Computed values

With DFT-r2SCAN, we obtain for In4Mg3Sc (space group I4/mmm, tetragonal) a states at the Fermi level per eV per atom of its element (Sc 3d) of 0.95, a states at the Fermi level per eV per atom of its element (In 5s) of 0.081 and a states at the Fermi level per eV per atom of its element (In 5p) of 0.39.

With DFT-r2SCAN, we obtain for Al5Ir3La2 (space group Ibam, orthorhombic) a states at the Fermi level per eV per atom of its element (La 5d) of 0.65, a states at the Fermi level per eV per atom of its element (La 4f) of 0.073, a states at the Fermi level per eV per atom of its element (Ir 5d) of 0.35 and a states at the Fermi level per eV per atom of its element (Al 3p) of 0.37.

With DFT-r2SCAN, we obtain for Al4CoPr (space group Pmma, orthorhombic) a states at the Fermi level per eV per atom of its element (Pr 5d) of 0.51, a states at the Fermi level per eV per atom of its element (Co 3d) of 0.40 and a states at the Fermi level per eV per atom of its element (Al 3p) of 0.097.

With DFT-r2SCAN, we obtain for Al2Au8Cu (space group P-1, triclinic) a states at the Fermi level per eV per atom of its element (Cu 3d) of 0.11, a states at the Fermi level per eV per atom of its element (Au 5d) of 0.074 and a states at the Fermi level per eV per atom of its element (Al 3p) of 0.36.

With DFT-r2SCAN, we obtain for Pd3Sn2As (space group Cmc21) a states at the Fermi level per eV per atom of its element (Pd 4d) of 0.20, a states at the Fermi level per eV per atom of its element (Sn 5s) of 0.090, a states at the Fermi level per eV per atom of its element (Sn 5p) of 0.30, a states at the Fermi level per eV per atom of its element (As 4s) of 0.034 and a states at the Fermi level per eV per atom of its element (As 4p) of 0.36.

Calculations on La2PTe (space group R3m) with r2SCAN+rVV10 yield a states at the Fermi level per eV per atom of its element (La 5d) of 1.14, a states at the Fermi level per eV per atom of its element (La 4f) of 0.086, a states at the Fermi level per eV per atom of its element (P 3p) of 0.055, a states at the Fermi level per eV per atom of its element (Te 5s) of 0.005 and a states at the Fermi level per eV per atom of its element (Te 5p) of 0.072.

With DFT-r2SCAN, we obtain for In3Rh4Zr (space group I4/mmm, tetragonal) a states at the Fermi level per eV per atom of its element (Zr 4d) of 0.53, a states at the Fermi level per eV per atom of its element (Rh 4d) of 0.43, a states at the Fermi level per eV per atom of its element (In 5s) of 0.035 and a states at the Fermi level per eV per atom of its element (In 5p) of 0.23.

With r2SCAN+U+rVV10, we obtain for CrAg3Cl8 (space group C222, orthorhombic) a states at the Fermi level per eV per atom of its element (Ag 4d) of 0.83, a states at the Fermi level per eV per atom of its element (Cr 3d) of 0.12 and a states at the Fermi level per eV per atom of its element (Cl 3p) of 0.48.